We ran HSE on a neutral copper monovacancy ($\mathrm{V_{Cu}}$) in triclinic intermetallic Pt$_8$PdCu$_2$ (P-1, No. 2) (33-site supercell) and found that its density of states within about 0.4 eV of the Fermi level is 0.770 states/eV per atom. When a neutral W vacancy (site 4 of 4) in W7MoN8 (P2) (32-atom cell) is calculated with r²SCAN+SOC, the density of states within about 0.4 eV of the Fermi level is 0.439 states/eV per atom. We ran HSE on neutral indium on the copper site ($\mathrm{In_{Cu}}$) (site 3 of 3) in monoclinic intermetallic MgCu$_9$In$_2$ (C2/m, No. 12) (36-site supercell) and found that its density of states within about 0.4 eV of the Fermi level is 0.295 states/eV per atom. When a neutral Sb-on-Sn antisite in Sr3Sn4Sb (I4/mcm) (32-atom cell) is calculated with r²SCAN, the density of states within about 0.4 eV of the Fermi level is 0.423 states/eV per atom. We ran GGA-PBEsol on a neutral sulfur monovacancy ($\mathrm{V_{S}}$) (site 2 of 2) in hexagonal ordered ScSe$_{0.25}$S$_{0.75}$ (P6$_3$/mmc, No. 194) (48-site supercell) and found that its density of states within about 0.4 eV of the Fermi level is 0.469 states/eV per atom. When cubic ordered Hf$_{0.5}$Ti$_{0.5}$Cr$_2$ (F-43m, No. 216) is calculated with r²SCAN, the density of states within about 0.4 eV of the Fermi level is 0.624 states/eV per atom. We ran HSE on V substituting for Ti in Ti2Rh (I4/mmm) (1 in 18) and found that its density of states within about 0.4 eV of the Fermi level is 0.341 states/eV per atom. We ran BEEF-vdW on Nb substituting for Pb in PbO2 (Pnma) (12.5% Nb) and found that its density of states within about 0.4 eV of the Fermi level is 0.090 states/eV per atom. When Pb substituting for Sn (7-fold site) in Pt3Sn4 (R-3m) (25% Pb) is calculated with HSE, the density of states within about 0.4 eV of the Fermi level is 0.283 states/eV per atom. We ran r²SCAN on orthorhombic intermetallic Fe$_8$Co$_7$Ni (Fmmm, No. 69) and found that its density of states within about 0.4 eV of the Fermi level is 0.581 states/eV per atom, its spin polarisation near the Fermi level is -54.49 % and its largest spin moment on one atom is 3.108 μB. When W substituting for Hf in Hf4ZrN4 (I4/m) (1 in 16) is calculated with BEEF-vdW, the density of states within about 0.4 eV of the Fermi level is 0.393 states/eV per atom. We ran HSE on a substitutional titanium impurity at the indium site ($\mathrm{Ti_{In}}$) (11-fold site) in trigonal intermetallic Pd$_2$In$_3$ (P-3m1, No. 164) (x_Ti = 5.56%) and found that its density of states within about 0.4 eV of the Fermi level is 0.272 states/eV per atom. We ran r²SCAN+D3(BJ)-ATM on a substitutional sodium impurity at the calcium site ($\mathrm{Na_{Ca}}$) in monoclinic intermetallic SrCa$_2$Zn$_9$ (C2/m, No. 12) (1/6 substitution) and found that its density of states within about 0.4 eV of the Fermi level is 0.374 states/eV per atom. When a substitutional silver impurity at the copper site ($\mathrm{Ag_{Cu}}$) (next to 4 Al, 1 Cu and 3 Ni) in rhombohedral intermetallic Ni$_3$Cu$_3$Al$_2$ (R3m, No. 160) (1/12 substitution) is calculated with r²SCAN+SOC, the density of states within about 0.4 eV of the Fermi level is 0.526 states/eV per atom. When cubic intermetallic TiRhCu$_4$ (F-43m, No. 216) is calculated with GGA-PBEsol, the density of states within about 0.4 eV of the Fermi level is 0.644 states/eV per atom. When neutral gallium on the palladium site ($\mathrm{Ga_{Pd}}$) (13-fold site) in rhombohedral ordered PdGa$_{0.25}$Al$_{0.75}$ (R3, No. 146) (32-site supercell) is calculated with HSE, the density of states within about 0.4 eV of the Fermi level is 0.137 states/eV per atom.